Simulation summary

La5Ga2Sn2 (space group Cmce), 119Sn Mössbauer spectrum | r2SCAN | isomer shift against CaSnO3 or SnO2 (Sn) 1.98 mm/s | quadrupole splitting (Sn) -0.96 mm/s | field gradient Vzz (Sn) 11.6 ×10²¹ V/m² | field gradient's asymmetry (Sn) 0.08
Mg2Ag3Sn2 (space group Immm), 119Sn Mössbauer spectrum | r2SCAN | isomer shift against CaSnO3 or SnO2 (Sn) 2.19 mm/s | quadrupole splitting (Sn) -0.76 mm/s | field gradient Vzz (Sn) 8.99 ×10²¹ V/m² | field gradient's asymmetry (Sn) 0.37